Calculated properties

conversion of the ring species cyclo[C(CH$_{3}$)CH$_{2}$CH$_{2}$CH$_{2}$CH$_{2}$]* to cyclo[C(CH$_{3}$)CH$_{2}$CH$_{2}$CH$_{2}$CH]* with release of H* onto Rh(100) | RPBE//rev-vdW-DF2 (remark: not checked against measurements) | reaction energy with each species adsorbed separately -0.39 eV
*CH$_{3}$CH$_{2}$OH → *CH$_{2}$CH$_{2}$OH + *H on CO*-precovered Ir(111), 7.8 CO* nm⁻², slab area 1.03 × 10⁻¹⁴ cm² per cell | RPBE//rev-vdW-DF2 (remark: not checked against measurements; the layer rearranges into a higher form than its reference, and a lower one may exist) | reaction energy with each species adsorbed separately 1.00 eV